With DFT-PBEsol, we obtain for the CrRu2(010) surface (Pnma) (t_film = 4.0 Å) a N(E) within ~0.2 eV of E_F of 1.224 states/eV per atom, an electron spin polarization in an energy window around E_F of 20.20 % and a largest atomic spin magnetic moment of 1.518 Bohr magnetons.
With DFT-HSE06, we obtain for a neutral Pt vacancy (site 2 of 4) in Sc2TiPt9 (P4/mmm) (24-atom supercell, referenced to the pure elements) (remark: doubtful: it includes the strain energy of another functional's geometry) a defect formation enthalpy ΔH_f of 2.04 eV.
Calculations on the (100) surface of UPtGe (Imm2) (8.7 Å film) with DFT-r2SCAN (remark: doubtful: it includes the strain energy of another functional's geometry) yield a surface energy γ of 1.50 J m⁻².
Calculations on Pb substituting for Bi in Y3Sc3RuBi2 (P31m) (substitution level 1/6) with SOGGA11 (remark: doubtful: the average over energy may be far from the value at the Fermi level itself, and can even change the other way) yield a N(E) within ~0.4 eV of E_F of 0.929 states/eV per atom.
Calculations on the Hf2CuGe(001) surface (P2_1/m) (t_film = 14.0 Å) with HSEsol yield a workfunction of 3.49 eV.
With DFT (LDA), we obtain for a neutral Nb-on-Hf antisite in Hf2NbC3 (I4/mmm) (30-atom cell, from the pure elements) (remark: doubtful: it includes the strain energy of another functional's geometry) a defect formation enthalpy ΔH_f of 0.98 eV.
Calculations on Cu substituting for Ga in gallium monosulfide (GaS) (R-3m) (substitution level 1/14) with rVV10 yield a substitution energy E_sub of 1.42 eV.
Calculations on MgPt6Al (P4/mmm) with DFT-HSE06 yield a N(E) within ~0.4 eV of E_F of 0.538 states/eV per atom.